PBE0-D3(BJ) on r²SCAN+rVV10 geometries predicts that one Kr atom in HfSiO<sub>4</sub> (amorphous) (at one cell's lowest site, centred 2.97 Å from the nearest atom of the undisturbed glass, closest contact Kr to O 3.08 Å) (remark: not checked against measurements; a learned potential made the glass) has a binding energy of the dissolved species in the host (free gas as zero, negative if bound) of -0.19 eV.